Computed values

With HSE06 (relaxed in HSE06), we obtain for an O vacancy filled by one H in amorphous In-Sn-Zn oxide, In:Sn:Zn atomic ratio 3:1:2 (Fermi level at the conduction band minimum, against ½O2 and ½H2) (remark: a learned potential made the glass; not checked against measurements) a site-to-site standard deviation of the formation energy in charge state +1 of 0.32 eV.

With LAK on r2SCAN geometries, we obtain for an O atom (bonded to 1 In, 1 Ga and 1 Zn at 1.85 to 2.16 Å) (the lower in coupling of 2 such) in amorphous In-Ga-Zn-O (In:Ga:Zn = 3:2:1) (defect-free, quenched sample 1) (remark: such values missed their lab check; a learned potential made the glass) a NQCC C_Q for ¹⁷O of 5.31 MHz.

Calculations on the reaction CHCHCH(O)CHCCC* + O* → CCHCH(O)CHCCC* + OH* on Ru(10-11) with r2SCAN+rVV10//rev-vdW-DF2 (remark: not checked against measurements) yield a reaction energy at infinite separation of the adsorbed species of -0.23 eV.

Calculations on the elementary step CHC* + * → CH* + C* on Ir(211) with rev-vdW-DF2 (remark: this method missed its lab check) yield a barrier height from the adsorbed reactant to the transition state of 1.35 eV.

With ωB97M-V//ωB97X-D3(BJ), we obtain for gaseous CrO2(OH) (name: hydroxodioxochromium) a contribution of chromium 3d atomic orbitals to the molecular orbital holding the excess electron in the relaxed anion of 55 %, a contribution of oxygen 2p atomic orbitals to the molecular orbital holding the excess electron in the relaxed anion of 39 %, a proportion of the added electron's orbital lying outside the occupied shells of the free atoms at the optimized anion geometry of 6 % and an RMS orbital radius of the additional electron in the relaxed negative ion of 1.3 Å.

Calculations on W adatom on freestanding pristine h-BN monolayer, biaxially stretched by 2% with rev-vdW-DF2 on r2SCAN+rVV10 geometries (remark: the same calculation in r2SCAN+rVV10 missed its lab check) yield a −ΔE_ads at the most stable site, relative to the free atom of 0.39 eV.

With PBEsol + Boltzmann transport with a constant mean free path, we obtain for B2 AuZn (Pm-3m) (r2SCAN structure) (remark: the same calculation in r2SCAN missed its lab check; the lattice has imaginary phonons at 295 K in one or more functionals) a single-band carrier concentration at 295 K from the absolute value of the mean RH of 14.9 ×10²² cm⁻³ and a Hall mobility per nm of mean free path at 295 K of 0.509 cm² V⁻¹ s⁻¹.

Calculations on Si substituting for Mo at the Σ3 (111)[1-10] symmetric tilt grain boundary in bcc Mo (one Si atom per 0.17 nm² of boundary, pulled along its normal at 0 K with the lateral lattice held, 30-site bicrystal 4.5 Å across at its narrowest with boundaries 14 Å apart) with r²SCAN (remark: not checked against measurements; usually a few % past an instability) yield a maximum normal stress in a first-principles tensile test of 28.7 GPa.

With r²SCAN, we obtain for an O atom (bonded to 2 In and 1 Ga; 2.43 Å from the defect) at an O vacancy holding one H (charge -1; as H on metal; the missing O was bonded to 2 In, 1 Ga and 1 Zn; nearest metals Zn at 1.9 Å, Ga at 2.0 Å, In at 2.1 Å, In at 2.4 Å and Ga at 3.4 Å) in amorphous In-Ga-Zn-O (In:Ga:Zn = 3:1:2) (remark: not checked against measurements; a learned potential made the glass; it may ionize in a larger cell; metals trap two of the electrons, and in HSE06 such forms are almost never as stable as charge +1; without the cell's charged background, about 0.2 eV higher per unit of positive charge; with the core hole its sign may differ) a ΔEB(O 1s, initial state) with respect to the pristine-film O average of 0.43 eV and an O 1s binding energy shift in the initial-state approximation, relative to the same atom without the defect of 0.13 eV.

With harmonic transition-state theory on r2SCAN+rVV10//rev-vdW-DF2, we obtain for the reaction IrCp(CO)2* → Ir(CO)2* + (Cp)* on Si-terminated IrSi(011) (axes b < a < c) (remark: the same calculation in rev-vdW-DF2 missed its lab check on barriers) a log10 of the rate constant of the forward reaction in s⁻¹ at 200 °C of 12.2, a log10 of the rate constant of the forward reaction in s⁻¹ at 300 °C of 12.4, a log10 of the rate constant of the forward reaction in s⁻¹ at 400 °C of 12.6, a base-10 logarithm of the per-site reverse rate constant in s⁻¹ at 300 °C and unit coverages of 2.6 and a log10 γ at 300 °C, γ = reaction probability per gas-surface collision of 0.0.

Calculations on RhYGe (Pnma) (r2SCAN structure, axes b < a < c) with r²SCAN yield a ρλ along the a axis at constant λ of 29.6 ×10⁻¹⁶ Ω m², a ρλ along the b axis at constant λ of 16.8 ×10⁻¹⁶ Ω m², a c-axis ρ₀λ figure of merit in the constant-mean-free-path approximation of 26.4 ×10⁻¹⁶ Ω m² and a ρ×λ figure of merit (constant mean free path, from the isotropic average of the conductivity tensor) of 22.9 ×10⁻¹⁶ Ω m².

Calculations on randomly distributed substitutional Ge on Si sites in cobalt monosilicide (P2_13) (6.2 per 100 lattice sites, or 12% of the Si sites) with GGA-PBEsol yield a crystallographic density Dx of 7.18 g/cm3 and a ΔV/V0 vs. the defect-free crystal with equal site count (uncertainty ≥ 0.5 percentage points) of 1.5 %.